Computed values

| Crystal | Symmetry | System | Method | Remark | Total energy with respect to the Amm2 configuration with 60% unlike-atom pairs [meV atom⁻¹] |
|---|---|---|---|---|---|
| Ni2Co3Ru5 | Amm2 | Amm2 order with 30% unlike pairs | r²SCAN | doubtful: it includes the strain energy of another functional's geometry | -41.40 |